crystal; case; method; remark; result
a-SiO₂ with an OH site density of 4.1 sites/nm²; "reaction O-H* + Ru(EtCp)2 → O-Ru(EtCp)* + EtCpH (Ru(EtCp)2 = bis(ethylcyclopentadienyl)ruthenium) at a full inhibitor layer of benzotriazole (bound by benzotriazole + OH* → C6H4N3* + H2O; 2.1 per nm²), 1.45 nm² of surface per supercell"; rev-vdW-DF2//r2SCAN+rVV10; "not checked against measurements; one patch of a glass that a learned potential made; the separated products may be too high; the slab has a lower form"; reaction energy to the fully separated products, referenced to the separated reactants 1.77 eV
hydroxylated tetragonal SrTiO3(001), SrO-ended, with 3.3 OH that bridge two Sr and 3.3 lattice OH per nm²; etch step *Sr + *OH + HI(g) → *Sr-I + H2O(g) (HI turning OH into H2O, with its I going to Sr), 1.21 nm² cell; rev-vdW-DF2//r2SCAN+rVV10; "not checked against measurements; the surface is metastable, as it has a lower form"; energy of the separated products relative to the separated reactants -1.15 eV
the reaction Ni(tmeda)Cl2* + SiI3* → Ni(tmeda)Cl* + SiClI3* on Si-terminated NiSi2(111); tmeda: tetramethylethylenediamine; RPBE//rev-vdW-DF2; this method puts whole depositions too far uphill; energy of reaction with all species adsorbed separately -0.34 eV
reaction MoH(NH3)Cp2* → MoH(NH2)Cp2* + H* on Mo/N-terminated β-Mo2N(001); -; optB88-vdW//rev-vdW-DF2; this method puts whole depositions too far uphill; energy of reaction with all species adsorbed separately -0.82 eV
elementary step SiH₂Cl₂* → SiH₂Cl* + Cl* at the Si/Ti-terminated (0001) surface of Ti₅Si₃; -; r2SCAN+rVV10//rev-vdW-DF2; "not checked against measurements; run without spin, with rev-vdW-DF2's change with spin added; the program warned about an electronic state"; energy of reaction with all species adsorbed separately -1.73 eV
a-HfO₂ with an OH site density of 6.7 sites/nm²; "reaction O-H* + HfCpCl3 → O-Hf(C5H5)Cl2* + HCl (HfCpCl3 = trichloro(cyclopentadienyl)hafnium) at a full inhibitor layer of (dimethylamino)trimethylsilane (bound by SiMe3(NMe2) + H* → SiC3H9* + C2H7N; 2.5 per nm²), 1.19 nm² of surface per supercell"; HSE06-D3(BJ)//r2SCAN+rVV10; "not checked against measurements; one patch of a glass that a learned potential made"; reaction energy to the fully separated products, referenced to the separated reactants -0.06 eV
the reaction AlClI3* → AlClI2* + I* on Al/Ir-terminated IrAl(110); -; optB88-vdW//rev-vdW-DF2; "this method puts whole depositions too far uphill; a bond is so stretched that an adsorbate may be little more than its pieces"; energy of reaction with all species adsorbed separately -0.56 eV
surface reaction CH₃O* → CH₃* + O* on the Si-terminated MnP-type RhSi(011) surface (axes b < a < c); -; RPBE//rev-vdW-DF2; not checked against measurements; energy of reaction with all species adsorbed separately 0.18 eV
the reaction cyclo[CH2CH2CHCHCH]* → CpH* + H* on Al-terminated θ-CuAl2(001); -; r2SCAN+rVV10//rev-vdW-DF2; not checked against measurements; energy of reaction with all species adsorbed separately 0.40 eV
the reaction CH4* → CH3* + H* on Cu(111); -; rev-vdW-DF2; not checked against measurements; energy of reaction with all species adsorbed separately 0.74 eV
splitting of surface-bound OH into adsorbed hydrogen and oxygen atoms on Si-terminated CoSi₂(111); -; RPBE//rev-vdW-DF2; not checked against measurements; energy of reaction with all species adsorbed separately 0.30 eV
CH₂C_ad → CHC_ad + H_ad on IrSi (011) (Si-terminated, axes b < a < c); -; rev-vdW-DF2; not checked against measurements; energy of reaction with all species adsorbed separately 0.34 eV
reaction Ru(PhEt)(chd)* → Ru(chd)* + PhEt* on Ru(10-11); PhEt: ethylbenzene, chd: 1,3-cyclohexadiene; r2SCAN+rVV10//rev-vdW-DF2; this method puts whole depositions too far uphill; energy of reaction with all species adsorbed separately -3.48 eV
hydrogenated a-SiCN containing 21 atom % H (Si₄₆N₃₂C₂₆H₂₈ supercell); reaction Si-N + NH3 → Si-NH2 + H-N of one molecule with one Si-N bond, single representative site, d(Si–N) = 1.86 Å, attacked Si coordination: 2 N + 2 C, leaving N coordination: 3 Si, ∠Si–N–Si = 117° and 128° to the breaking bond; r2SCAN+rVV10; "this method missed its lab check on reaction energies; the glass is a bond-switching model; other bonds change too; this glass's gap and easiest reactions may be those of defects; counted from a lower form of the glass"; reaction energy relative to the gas-phase molecule and the pristine glass (negative = exothermic) 1.12 eV
amorphous Ta2O5 with 4.7 OH per nm²; "reaction O-H* + Ru(EtCp)2 → O-Ru(EtCp)* + EtCpH (Ru(EtCp)2 = bis(ethylcyclopentadienyl)ruthenium) at a full inhibitor layer of butanethiol (bound by BuSH + OH* → C4H9S* + H2O; 3.1 per nm²), less one molecule per cell,, 1.27 nm² cell"; ωB97M-V//r2SCAN+rVV10; "not checked against measurements; one patch of a glass that a learned potential made; the slab has a lower form"; "ΔE, separated reactants → adsorbed products -0.22 eV; reaction energy to the fully separated products, referenced to the separated reactants 1.09 eV"
the reaction MoHOCl2* + H* → MoOCl2* + H2* on Mo(110); -; r2SCAN+rVV10//rev-vdW-DF2; "this method puts whole depositions too far uphill; a pose with a barely broken bond is lower"; energy of reaction with all species adsorbed separately 1.03 eV